Simulation summary

Q: What does HSE06 on r²SCAN geometries give for a Zn atom (bonded to 4 O; 2.85 Å from the defect) at an O vacancy (charge 0; the missing O was bonded to 2 In and 2 Zn; nearest metals Zn at 1.7 Å, In at 1.9 Å, In at 2.3 Å, Zn at 2.3 Å and Zn at 2.9 Å) in amorphous In-Zn-O with In:Zn = 1:5 (remark: such values missed their lab check; a learned potential made the glass; it may ionize in a larger cell)?
A: The zinc-67 quadrupolar coupling C_Q is -16.9 MHz.